An O atom (neighbours In at 2.09 Å (which has 5 O), In at 2.21 Å (6 O), In at 2.22 Å (6 O), In at 2.45 Å (6 O)) in underdense amorphous InGaZnO4 of density 5.53 g/cm³ (no defects, quench #2, broadening = 1 eV, energy calibrated to expt. ZnO peak) was studied in r2SCAN with half a core hole (remark: not checked against measurements; a learned potential made the glass), where its peak cross-section of the O K-edge absorption (1st of 2 peaks) equals 1.00 Mb and its peak cross-section of the O K-edge absorption (2nd of 2 peaks) equals 0.93 Mb.